Crystal & Symmetry & Method & Voigt–Reuss–Hill shear modulus [GPa] & VRH-averaged elastic modulus E [GPa] & Poisson's ratio (Voigt–Reuss–Hill average) & Polycrystalline longitudinal elastic wave velocity v$_{l}$ [km/s] & Transverse elastic wave velocity in the polycrystal [km/s] & Debye characteristic temperature from elastic data [K] \\
\hline
PbHgSSe & P2/m & PET-OMAD-S (machine-learned potential) & 21.91 & 58.61 & 0.338 & 3.169 & 1.569 & 181.3 \\